Simulation summary

When the F-Zn pair (F_O–Zn_Al) in alpha-aluminum oxide (charge-state-specific ground-state geometry) is calculated with hybrid DFT (HSE06) (remark: not checked against measurements), the formation energy relative to the unstrained crystal at -1.5% hydrostatic volume strain, defect charge 0 is 147 meV, the formation energy relative to the unstrained crystal at +1.5% hydrostatic volume strain, defect charge 0 is -146 meV, the strain-induced shift in formation energy under -2% in-plane biaxial strain on (001), charge state q = 0 is 326 meV, the strain-induced shift in formation energy under +2% in-plane biaxial strain on (001), charge state q = 0 is -340 meV, the change in defect formation energy at -1% strain under uniaxial stress along [100] for charge state 0, most favorable orientation is 43 meV and the change in defect formation energy at +1% strain under uniaxial stress along [100] for charge state 0, most favorable orientation is -81 meV.
We ran hybrid DFT (HSE06) on the Ca-Nb pair (Ca_Hf–Nb_Hf) in m-hafnia (charge-state-specific ground-state geometry) (remark: the supercell may bias an open shell's anisotropy; not checked against measurements) and found that its E_f(strained) − E_f(unstrained) for q = -2 at EF = E_VBM, hydrostatic ΔV/V0 = -1.5% is 144 meV, its E_f(strained) − E_f(unstrained) for q = -2 at EF = E_VBM, hydrostatic ΔV/V0 = +1.5% is -122 meV, its change in defect formation energy at -2% biaxial strain in the (001) plane for charge state -2, with the Fermi level at the VBM is 418 meV, its change in defect formation energy at +2% biaxial strain in the (001) plane for charge state -2, with the Fermi level at the VBM is -365 meV, its change in defect formation energy at -1% strain under uniaxial stress along [100], charge state -2, Fermi level at the VBM is 121 meV and its change in defect formation energy at +1% strain under uniaxial stress along [100], charge state -2, Fermi level at the VBM is -124 meV.
When interstitial Se in zinc-blende ZnSe (F-43m) (in its lowest form at each charge) is calculated with hybrid DFT (HSE06) (remark: not checked against measurements), the E_f(strained) − E_f(unstrained) for q = +1 at EF = E_VBM, hydrostatic ΔV/V0 = -1.5% is 194 meV, the E_f(strained) − E_f(unstrained) for q = +1 at EF = E_VBM, hydrostatic ΔV/V0 = +1.5% is -188 meV, the change in defect formation energy at -2% biaxial strain in the (001) plane, most favorable orientation, charge state +1, Fermi level at the VBM is 194 meV, the change in defect formation energy at +2% biaxial strain in the (001) plane, most favorable orientation, charge state +1, Fermi level at the VBM is -236 meV, the strain-induced shift in formation energy for the lowest-energy defect orientation, uniaxial stress along [110], -1% strain, q = +1, EF = E_VBM is 71 meV and the strain-induced shift in formation energy for the lowest-energy defect orientation, uniaxial stress along [110], +1% strain, q = +1, EF = E_VBM is -65 meV.
When the Al-H pair (Al_Si–H_i) in sinoite (disilicon dinitride oxide) (charge-state-specific ground-state geometry) is calculated with hybrid DFT (HSE06) (remark: the pair may not be bound; not checked against measurements), the E_f(strained) − E_f(unstrained) for q = -2 at EF = E_VBM, hydrostatic ΔV/V0 = -1.5% is 162 meV, the E_f(strained) − E_f(unstrained) for q = -2 at EF = E_VBM, hydrostatic ΔV/V0 = +1.5% is -165 meV, the change in defect formation energy at -2% biaxial strain in the (001) plane for charge state -2, with the Fermi level at the VBM is 296 meV, the change in defect formation energy at -1% strain under uniaxial stress along [100], charge state -2, Fermi level at the VBM is 97 meV and the change in defect formation energy at +1% strain under uniaxial stress along [100], charge state -2, Fermi level at the VBM is -104 meV.
We ran hybrid DFT (HSE06) on Hf on Al's site next to interstitial H in wurtzite AlN (P63mc) (in its lowest form at each charge) (remark: the pair may not be bound; not checked against measurements) and found that its E_f(strained) − E_f(unstrained) for q = +2 at EF = E_VBM, hydrostatic ΔV/V0 = -1.5% is 203 meV, its E_f(strained) − E_f(unstrained) for q = +2 at EF = E_VBM, hydrostatic ΔV/V0 = +1.5% is -197 meV, its change in defect formation energy at -2% biaxial strain in the (001) plane for charge state +2, with the Fermi level at the VBM is 146 meV, its change in defect formation energy at +2% biaxial strain in the (001) plane for charge state +2, with the Fermi level at the VBM is -147 meV, its strain-induced shift in formation energy for the lowest-energy defect orientation, uniaxial stress along [100], -1% strain, q = +2, EF = E_VBM is 13 meV and its strain-induced shift in formation energy for the lowest-energy defect orientation, uniaxial stress along [100], +1% strain, q = +2, EF = E_VBM is -27 meV.
We ran hybrid DFT (HSE06) on Ga-site vanadium in zincblende gallium(III) phosphide (F-43m) (charge-state-specific ground-state geometry) (remark: not checked against measurements) and found that its formation energy relative to the unstrained crystal at -1.5% hydrostatic volume strain, defect charge 0 is 19 meV, its formation energy relative to the unstrained crystal at +1.5% hydrostatic volume strain, defect charge 0 is -18 meV, its formation energy relative to the unstrained crystal at -2% biaxial strain in the (001) plane, most stable orientation, defect charge 0 is 16 meV, its formation energy relative to the unstrained crystal at +2% biaxial strain in the (001) plane, most stable orientation, defect charge 0 is -36 meV, its change in defect formation energy at -1% strain under uniaxial stress along [110] for charge state 0, most favorable orientation is 5 meV and its change in defect formation energy at +1% strain under uniaxial stress along [110] for charge state 0, most favorable orientation is -8 meV.
We ran hybrid DFT (HSE06) on the Mn-Sn pair (Mn_Ga–Sn_Ga) in hexagonal gallium(III) nitride (charge-state-specific ground-state geometry) (remark: the pair may not be bound; not checked against measurements) and found that its E_f(strained) − E_f(unstrained) for q = +2 at EF = E_VBM, hydrostatic ΔV/V0 = -1.5% is 132 meV, its E_f(strained) − E_f(unstrained) for q = +2 at EF = E_VBM, hydrostatic ΔV/V0 = +1.5% is -129 meV, its change in defect formation energy at -2% biaxial strain in the (001) plane for charge state +2, with the Fermi level at the VBM is 379 meV, its change in defect formation energy at +2% biaxial strain in the (001) plane for charge state +2, with the Fermi level at the VBM is -181 meV, its strain-induced shift in formation energy for the lowest-energy defect orientation, uniaxial stress along [100], -1% strain, q = +2, EF = E_VBM is 121 meV and its strain-induced shift in formation energy for the lowest-energy defect orientation, uniaxial stress along [100], +1% strain, q = +2, EF = E_VBM is -35 meV.
We ran hybrid DFT (HSE06) on the Ge-Li pair (Ge_Si–Li_i) in α-quartz silicon dioxide (charge-state-specific ground-state geometry) (remark: not checked against measurements) and found that its E_f(strained) − E_f(unstrained) for q = +1 at EF = E_VBM, hydrostatic ΔV/V0 = -1.5% is 18 meV, its E_f(strained) − E_f(unstrained) for q = +1 at EF = E_VBM, hydrostatic ΔV/V0 = +1.5% is -11 meV, its change in defect formation energy at -2% biaxial strain in the (001) plane for charge state +1, with the Fermi level at the VBM is 61 meV, its change in defect formation energy at +2% biaxial strain in the (001) plane for charge state +1, with the Fermi level at the VBM is -26 meV, its strain-induced shift in formation energy for the lowest-energy defect orientation, uniaxial stress along [100], -1% strain, q = +1, EF = E_VBM is 2 meV and its strain-induced shift in formation energy for the lowest-energy defect orientation, uniaxial stress along [100], +1% strain, q = +1, EF = E_VBM is -9 meV.